Simulation summary

monoclinic HfO₂ in P2₁/c, complex of titanium on the hafnium site and the oxygen self-interstitial, charge +1, spin 1/2, about C1 symmetry, nucleus: O with 2 Hf at 2.05 to 2.07 Å and 1 Ti at 2.08 Å, 3.19 Å from the atom with the most spin; r2SCAN on HSE06 geometries (remark: in a test radical the isotropic part was over 25% off the all-electron value); isotropic ¹⁷O hyperfine constant A_iso -4.78 MHz; A_dip(¹⁷O) (A∥ = A_iso + 2A_dip) -2.95 MHz
theta-Al₂O₃, complex of nitrogen on the oxygen site and an aluminum monovacancy, charge 0, spin 1, on the Al site with 4 O at a mean 1.77 Å and the O site with 3 Al at a mean 1.83 Å, about Cs symmetry, nucleus: O with 1 N at 1.27 Å and 2 Al at 1.94 to 1.95 Å, 1.27 Å from the atom with the most spin; PBEsol on HSE06 geometries; isotropic ¹⁷O hyperfine constant A_iso -18.4 MHz; A_dip(¹⁷O) (A∥ = A_iso + 2A_dip) 15.9 MHz; nuclear quadrupole coupling constant of ¹⁷O -7.79 MHz; Voronoi atomic spin population ρ 0.357 electrons
monoclinic ZrO₂, titanium on the zirconium site, charge -1, spin 1/2, about C1 symmetry, nucleus: O with 3 Zr at 2.13 to 2.25 Å and 1 Ti at 2.20 Å, 2.2 Å from the atom with the most spin; DD-PBE0 on HSE06 geometries; isotropic ¹⁷O hyperfine constant A_iso 2.19 MHz; A_dip(¹⁷O) (A∥ = A_iso + 2A_dip) -1.43 MHz; nuclear quadrupole coupling constant of ¹⁷O -0.58 MHz; Voronoi atomic spin population ρ 0.010 electrons